Computed values

hybrid DFT (HSE06) predicts that hexagonal Cs2W3O9(TeO3) (space group P63) (remark: of the electrons alone, at long wavelengths) has an index of refraction of 1.94 and an optical anisotropy Δn of 0.146.